First-principles data

We ran r²SCAN on r²SCAN+rVV10 geometries on the adsorbed product of the step O-Hf(C5H5)(NMe2)2* + H2O → O-Hf(C5H5)(NMe2)(OH)* + HNMe2 (earlier: HfCp(NMe2)3 binds at O-H and loses NMe2 as HNMe2) on α-cristobalite SiO2(101) with 4.9 single silanols per nm² (coverage 0.61 per nm²) (remark: the product may have lower forms) and found that its vacuum level (VL) shift due to the adsorbate, referenced to the adsorbate-free surface is -0.55 eV.